Calculated properties

* Y2Si3O3N4 (P21): G₀W₀@r2SCAN theoretical smallest vertical QP gap minus fundamental QP gap (G₀W₀ without e–h interaction) 0.53 eV
* BaSrLuBiO6 (Pc): G₀W₀@r2SCAN theoretical smallest vertical QP gap minus fundamental QP gap (G₀W₀ without e–h interaction) 0.29 eV
* trisodium vanadate (Pmn21): G₀W₀@r2SCAN theoretical smallest vertical QP gap minus fundamental QP gap (G₀W₀ without e–h interaction) 0.05 eV
* samarium vanadate (I41/a): G₀W₀@r2SCAN (remark: 4f levels left out) theoretical smallest vertical QP gap minus fundamental QP gap (G₀W₀ without e–h interaction) 0.02 eV
* Ca3BN3 (P4/mmm): G₀W₀@r2SCAN theoretical smallest vertical QP gap minus fundamental QP gap (G₀W₀ without e–h interaction) 0.01 eV
* Ba3(PSe4)(PO4) (P-1): G₀W₀@r2SCAN theoretical smallest vertical QP gap minus fundamental QP gap (G₀W₀ without e–h interaction) 0.00 eV
* Ga2Al4O8(O2) (Pnnm): G₀W₀@r2SCAN theoretical smallest vertical QP gap minus fundamental QP gap (G₀W₀ without e–h interaction) 0.01 eV
* aluminum antimonate (Pbcn): G₀W₀@r2SCAN theoretical smallest vertical QP gap minus fundamental QP gap (G₀W₀ without e–h interaction) 0.00 eV
* ScInS3 (Cmc21): G₀W₀@r2SCAN theoretical smallest vertical QP gap minus fundamental QP gap (G₀W₀ without e–h interaction) 0.10 eV
* Sc4In2O9 (P-3c1): G₀W₀@r2SCAN theoretical smallest vertical QP gap minus fundamental QP gap (G₀W₀ without e–h interaction) 0.00 eV
* PbSb2O6-type strontium metaantimonate (P-31m): G₀W₀@r2SCAN theoretical smallest vertical QP gap minus fundamental QP gap (G₀W₀ without e–h interaction) 0.27 eV
* Bi2OSe2 (P4/nmm): G₀W₀@r2SCAN theoretical smallest vertical QP gap minus fundamental QP gap (G₀W₀ without e–h interaction) 0.02 eV